Calculated properties

r2SCAN gives TaZnAl (Imma) a bulk modulus of 169 GPa.